DFT-r2SCAN gives CdAg₅Eu in I4̄m2, tetragonal a ρ_calc of 9.31 g/cm3, an E_hull (compound itself excluded from the hull) of -2 meV atom⁻¹, a crystal binding energy relative to isolated atoms of 2.70 eV/atom and a density of states at the Fermi level of 0.48 per eV per atom.